Simulation summary

beta-Mn2V2O7 (C2/m), -1.6% biaxial strain in the (001) plane / HSE (remark: without LO-TO splitting) / highest optical phonon frequency at Γ 935 cm⁻¹
Sc2PdCu (P4/mmm) / PET-OMAD-S (machine-learned potential) (remark: without LO-TO splitting) / highest optical phonon frequency at Γ 259 cm⁻¹
GeHBr3 (P6_3) / MACE-MPA-0+D3(BJ) (machine-learned potential) (remark: without LO-TO splitting) / highest optical phonon frequency at Γ 2082 cm⁻¹
NaBi2S3F (P2_1/m) / PET-MAD-S 1.6 (machine-learned potential) (remark: without LO-TO splitting) / highest optical phonon frequency at Γ 310 cm⁻¹
InB3N4 (Cm) / r²SCAN+rVV10 (remark: without LO-TO splitting) / highest optical phonon frequency at Γ 1395 cm⁻¹
FeNi2S4 (C2/m) / r²SCAN (remark: doubtful: it relaxed to a cell whose proportions differ from the given one's by over 8%; without LO-TO splitting) / highest optical phonon frequency at Γ 362 cm⁻¹
As2Se3, sheet, +2.4% biaxial strain in its plane / MACE-MPA-0 (machine-learned potential) (remark: without LO-TO splitting) / highest optical phonon frequency at Γ 255 cm⁻¹
TaO2 (I4_1/a), under +1.5% shear between [110] and [001] / GGA-PBEsol (remark: without LO-TO splitting) / highest optical phonon frequency at Γ 768 cm⁻¹